Formula, Space group, Case, Functional, Result
wurtzite GaN, P63mc, "Cd on Ga's site next to Mn on Ga's site, charge 0, spin 3/2, about Cs symmetry, nucleus: Ga with 4 N at 1.94 to 1.95 Å, 3.22 Å from the atom with the most spin, mean of 2 alike", PBEsol on HSE06 geometries, CQ(⁶⁹Ga) 4.19 MHz; Voronoi atomic spin population ρ 0.017 electrons
β-Ga2O3, C2/m, "Ge on Ga's site next to Zn on Ga's site, charge +1, spin 1/2, on the Ga site with 4 O at a mean 1.84 Å and the Ga site with 4 O at a mean 1.84 Å, about C1 symmetry, nucleus: Ga with 4 O at 1.83 to 1.87 Å, 3.27 Å from the atom with the most spin", HSE06, CQ(⁶⁹Ga) 19.6 MHz; ηQ 0.87; Voronoi atomic spin population ρ -0.003 electrons; site-projected net spin of s character (PAW sphere) -0.002 electrons; Np↑ − Np↓ in the atom's PAW sphere -0.003 electrons; d contribution to the site's PAW-sphere spin magnetisation 0.001 electrons
rock salt magnesia, -, "Ga_Mg–Sc_Mg complex, charge -1, spin 1/2, about C2v symmetry, nucleus: Ga with 6 O at 2.19 to 2.44 Å, part of the defect, 2.71 Å from the atom with the most spin", HSE06, CQ(⁶⁹Ga) -12.3 MHz; ηQ 0.78; Voronoi atomic spin population ρ 0.035 electrons; site-projected net spin of s character (PAW sphere) -0.027 electrons; Np↑ − Np↓ in the atom's PAW sphere 0.024 electrons; d contribution to the site's PAW-sphere spin magnetisation 0.006 electrons